Computed values

1. Sc/1T-PtSe2 monolayer with one upper-face Se monovacancy (one Sc atom, no substrate): r2SCAN+rVV10 (remark: this method missed its lab check; a lower state that displaces an atom of the sheet isn't counted) E_b at the lowest-energy site, relative to the free atom (positive = bound) 6.36 eV, adsorption energy at the most stable site relative to bulk Sc, negative if more stable than the bulk -2.17 eV, ΔE at the most stable site, relative to an adatom on the defect-free sheet -1.91 eV
2. rock-salt MgO with 1 Be for Mg in 16 formula units, (001) film at +1% biaxial strain, space group Cm: r2SCAN+rVV10 (remark: not checked against measurements) energy of the strained cell relative to the stress-free cell 3.5 meV per formula unit, avg. in-plane stress (tensile +, compressive −) 3.0 GPa
3. amorphous In-Ga-O with In:Ga = 3:1, O atom (bonded to 2 In and 2 Ga at 1.89 to 2.45 Å), defect-free, quenched sample 1: DFT (r2SCAN) (remark: such values missed their lab check; a learned potential made the glass) ¹⁷O QCC (C_Q) 3.11 MHz, electric field gradient asymmetry parameter 0.78
4. 4H-silicon carbide, vacancy-mediated boron diffusion on the carbon sublattice, path: the lowest for long-range travel within one plane, charge -1: hybrid DFT (HSE06) (remark: a rival form or path lies close; not checked against measurements) activation volume for migration (positive when the barrier increases with pressure) 1.5 Å^3, strain derivative of the migration barrier for biaxial strain in the (001) plane (tensile positive) -151 meV/%, lower limit over orientations of the slope of hopping barrier versus tensile strain, uniaxial loading along [100] -184 meV/%, (∂E_m/∂ε)_max over orientations, uniaxial stress along [100], tension positive 173 meV/%
5. monoclinic hafnium oxide, pair made of interstitial hydrogen and an oxygen-site vacancy, charge -1, at a 4-fold site of O, C1 symmetry, local vibrational mode: the highest of 3: DFT (r2SCAN) harmonic vibrational frequency 1485 cm⁻¹, harmonic wavenumber with deuterium substituted for the hydrogen atom of the defect 1059 cm⁻¹
6. aqueous conversion of [TaCl2(OH)3(H2O)] (octahedral, singlet) to [TaOCl2(OH)(H2O)2] (octahedral, singlet), balanced by liquid water: PBE0-D3(BJ)/SMD//B3LYP-D4 with no outer waters (remark: not checked against measurements) change in standard Gibbs free energy at 25 °C 7.6 kJ/mol
7. reaction SiH3OC(CH3)(CHC(CH3)(O))* → acac* + SiH3* on Sc/Si-terminated ScSi(010) (axes c < a < b), acac: acetylacetonate: optB88-vdW//rev-vdW-DF2 (remark: the same calculation in rev-vdW-DF2 missed its lab check; the program warned about an electronic state; it probably has a faster way to split) energy of the activated complex relative to the reactant in the gas phase -3.41 eV
8. gas-phase reaction Pt(MeCp)Me3 + NH3 → PtMe3(NH2) + MeCpH: r2SCAN-D4//PBE0-D3(BJ) (remark: not checked against measurements) enthalpy of reaction at 298 K 150.9 kJ/mol
9. BN (F-43m), C on B's site next to interstitial H, charge 0, atom: N with 1 H at 1.27 Å and 3 B at 1.47 Å, 1.3 Å from the defect: PBEsol ΔSCF on r2SCAN geometries (remark: such values missed their lab check) ΔBE(N 1s) vs. defect-free bulk -2.20 eV
10. aqueous conversion of [Pb(C6H4O2)(H2O)2] (seesaw, singlet, ligand bound by 2 phenolic O) to [Pb(C6H4O2)(H2O)] (trigonal pyramidal, singlet, ligand bound by 2 phenolic O), balanced by liquid water; ligand, in any protonation state: catecholate: ωB97M-V/SMD//B3LYP-D4 with 12 explicit outer waters and a learned potential's vibrations (remark: not checked against measurements; unsure by about 10 kJ/mol) change in standard Gibbs free energy at 25 °C 6.0 kJ/mol
11. Re single atom on pristine 1T-phase SnS2 monolayer, free-standing: RPBE on r2SCAN+rVV10 geometries (remark: the same calculation in r2SCAN+rVV10 missed its lab check; may not be converged; a second code binds it more weakly) E_b at the lowest-energy site, relative to the free atom (positive = bound) 6.80 eV, transition-state energy for penetration relative to the free atom -2.92 eV
12. reaction MoO2ClI(g) + e⁻ → MoOClI(g) + O⁻(g): PBE0-D3(BJ)//ωB97X-D3(BJ) (remark: not checked against measurements) reaction threshold energy from thermochemistry at 0 K 4.46 eV
13. diamond cubic Si (Fd-3m), interstitial Os, charge 0, spin 1, about Td symmetry, nucleus: Si with 4 Si at 2.35 to 2.36 Å, 5.95 Å from the atom with the most spin, mean of 12 alike: PBEsol on HSE06 geometries (remark: the isotropic part lacks core polarization) ²⁹Si isotropic hf coupling (A_xx + A_yy + A_zz)/3 -4.78 MHz, b(²⁹Si) (A∥ = a + 2b) -0.40 MHz
14. bare Mo(110), reaction MoO2(acac)2 → C10H13MoO6* + H* (by C-H scission; MoO2(acac)2 = bis(acetylacetonato)dioxomolybdenum) at a full inhibitor layer of (dimethylamino)trimethylsilane (bound by SiMe3(NMe2) → SiC5H14N* + ½ H2; 2.0 per nm²), 1.54 nm² cell: r2SCAN+rVV10 (remark: an unconfirmed saddle; the inhibitors move aside, over an unknown barrier) C–H distance of the forming or breaking bond in the activated complex 1.47 Å, H–Mo distance of the forming or breaking bond in the activated complex 1.85 Å, C–Mo distance of the forming or breaking bond in the activated complex 2.43 Å
15. transition state (TS) of SiCl(CH3)3(g) + cyclo[OSiH2OSiH2](g) → Si(CH3)3(OSiH2OSiH2Cl)(g), singlet path; second reactant: a molecular model of a siloxane ring of two Si; surface modeled: silica: ωB97X-D3(BJ) length of the breaking Si–Cl bond 2.37 Å, Mayer bond order of the breaking Si–Cl bond 0.64, length of the breaking Si–O bond 1.74 Å, Mayer bond order of the breaking Si–O bond 0.79, length of the developing silicon–oxygen bond 1.97 Å, Mayer bond order of the incipient Si···O bond 0.51
16. Σ5 (001) twist grain boundary in CsCl-type RuAl: DFT (r2SCAN) (remark: a lower structure may exist) radius of the largest interstitial hole, to the nearest nucleus 2.31 Å
17. conversion of AlH(N(CH3)3) adsorbed on Ru(0001) into surface-bound Al(N(CH3)3) and one hydrogen adatom: optB88-vdW//rev-vdW-DF2 (remark: the same calculation in rev-vdW-DF2 missed its lab check) E_a from the adsorbed reactant 0.10 eV
18. Sb_2/AlN(10-10) (clean surface), lowest form found, unreacted with the surface: rev-vdW-DF2 (remark: the same calculation in r2SCAN+rVV10 missed its lab check) energy gain per atom on clustering of isolated adatoms (positive if clustering is favorable) 0.77 eV, reaction energy for cluster(N) → cluster(N−1) + isolated adatom, all adsorbed 1.54 eV, mean adsorption energy per atom relative to free atoms (positive = exothermic) 3.15 eV
19. gas-phase oxidative addition Ru(cymene) + HCl → RuH(cymene)Cl, cymene: p-cymene: ωB97X-V Hirshfeld charge of Ru in the first reactant 0.19 e
20. amorphous In-Zn-O with In:Zn = 5:1, In atom (bonded to 6 O and 1 H; to 6 O without the defect; 2.02 Å from the defect) at interstitial H (charge -1; as H on metal; nearest metals In at 1.9 Å, In at 2.0 Å, In at 2.2 Å, In at 3.2 Å and Zn at 3.3 Å): DFT (r2SCAN) (remark: not checked against measurements; a learned potential made the glass; usually not the lowest form at this charge; without the cell's charged background, about 0.2 eV higher per unit of positive charge; with the core hole its sign may differ) initial-state indium 1s core-electron binding energy minus its mean value in the film without defects 0.13 eV, In 1s binding energy shift without final-state effects, relative to the same atom in the absence of the defect -0.15 eV
21. the first transition state in the aqueous cleavage of the Si-O bond of Si(OSi(OH)3)2F-OSi(OH)3 (a cluster model of SiO2) by OH⁻, 3 further explicit waters, etchant at 1 mol/L, associative path; at this point: Si-O forms and H transfer: B3LYP-D4/C-PCM d(Si–O) for the bond to the leaving group 1.653 Å, magnitude of the imaginary wavenumber 665 cm⁻¹, r(Si–O, forming) 1.898 Å, angle between the incoming and leaving groups at the reaction center 89 °
22. polar orthorhombic (Pca21) HfO2 with Al on 12.5% of the cation sites, Ti on 6.25% of the cation sites and compensating vacancies on 3.12% of the O sites, stress-free, one quasi-random Hf26Al4Ti2O62 cell: DFT-PBEsol (remark: not checked against measurements; the polar phase is strongly distorted) mean optical dielectric constant 5.02
23. atomic I adsorbed on Mo/Si-terminated tetragonal MoSi2(110): r2SCAN+rVV10//rev-vdW-DF2 (remark: the same calculation in rev-vdW-DF2 missed its lab check) adsorption energy ΔE_ads (exothermic negative) -2.90 eV, formation energy relative to HI(g) and H2(g) -1.81 eV
24. vacuum-separated Hf0.5Zr0.5O2 (011) slab containing 8 cation planes and constructed from the non-centrosymmetric orthorhombic structure (space group Pca2_1), polar axis c, Hf and Zr in alternate planes, with 5 H2O taken up on each face per 37 Å² cell: r2SCAN+rVV10 (remark: not checked against measurements) energy of the parent bulk crystal relative to the bulk monoclinic (P21/c) phase 38.7 meV per cation